We ran r2SCAN+rVV10 on one H2O molecule in CaMgSi2O6 (amorphous) (most favorable site in one cell, center to nearest glass atom 2.16 Å before insertion, shortest contact after insertion 1.51 Å for H–O, no thermal motion) (remark: a learned potential made the glass; bonds of the glass change; for the intact gas, which may also react with the glass) and found that its net molecular charge (Bader) is -0.06 e, its length of the molecule's longest bond is 1.026 Å, its greatest distance moved by any atom of the glass is 0.40 Å and its strain energy of the glass network is 0.47 eV.
We ran r2SCAN+rVV10 on one HCl molecule in a-SiO2 (normal density, bond-switching model) (at one cell's bottleneck, in a ring of 7 Si and 7 O atoms, centred 2.36 Å from the nearest atom of the undisturbed glass, closest contact H to O 1.47 Å, at the transition state) (remark: the glass is a bond-switching model) and found that its net molecular charge (Bader) is -0.04 e, its molecular bond length d is 1.316 Å, its greatest distance moved by any atom of the glass is 0.41 Å and its strain energy of the glass network is 0.57 eV.
When one HF molecule in As2Se3 (amorphous) (most favorable site in one cell, center to nearest glass atom 2.72 Å before insertion, shortest contact after insertion 2.17 Å for H–Se, no thermal motion) is calculated with r2SCAN+rVV10 (remark: a learned potential made the glass), the net molecular charge (Bader) is -0.10 e, the molecular bond length d is 0.965 Å, the greatest distance moved by any atom of the glass is 0.42 Å and the strain energy of the glass network is 0.05 eV.
We ran r2SCAN+rVV10 on one H2O molecule in MgSiO3 (amorphous) (most favorable site in one cell, center to nearest glass atom 2.22 Å before insertion, shortest contact after insertion 1.68 Å for H–O, no thermal motion) (remark: a learned potential made the glass; for the intact gas, which may also react with the glass) and found that its net molecular charge (Bader) is -0.03 e, its length of the molecule's longest bond is 0.985 Å, its greatest distance moved by any atom of the glass is 0.20 Å and its strain energy of the glass network is 0.36 eV.
We ran r2SCAN+rVV10 on one Cl2 molecule in TiSi2O6 (amorphous) (most favorable site in one cell, center to nearest glass atom 3.08 Å before insertion, shortest contact after insertion 2.97 Å for Cl–Ti, no thermal motion) (remark: a learned potential made the glass; for the intact gas, which may also react with the glass) and found that its net molecular charge (Bader) is 0.01 e, its molecular bond length d is 1.983 Å, its greatest distance moved by any atom of the glass is 0.09 Å and its strain energy of the glass network is 0.03 eV.
When one H2 molecule in Y2Si2O7 (amorphous) (most favorable site in one cell, center to nearest glass atom 2.49 Å before insertion, shortest contact after insertion 2.18 Å for H–O, no thermal motion) is calculated with r2SCAN+rVV10 (remark: a learned potential made the glass), the net molecular charge (Bader) is -0.01 e, the molecular bond length d is 0.752 Å, the greatest distance moved by any atom of the glass is 0.06 Å and the strain energy of the glass network is 0.01 eV.
When one NH3 molecule in GeSe2 (amorphous) (most favorable site in one cell, center to nearest glass atom 1.65 Å before insertion, shortest contact after insertion 2.00 Å for N–Ge, no thermal motion) is calculated with r2SCAN+rVV10 (remark: a learned potential made the glass; bonds of the glass change), the net molecular charge (Bader) is 0.10 e, the length of the molecule's longest bond is 1.042 Å, the greatest distance moved by any atom of the glass is 1.65 Å and the strain energy of the glass network is 1.49 eV.